{"compound": "NiFe2", "space_group": "Fm-3m", "method": "PBEsol", "largest atomic spin magnetic moment [Bohr magnetons]": 2.727, "ħω_p (directional average) [eV]": 5.365, "⟨ρλ⟩ (orientational average) [10⁻¹⁶ Ω m²]": 7.544}
{"compound": "GeBi2S4", "system": "sheet", "method": "SCAN", "remark": "doubtful", "electron affinity χ [eV]": 6.19}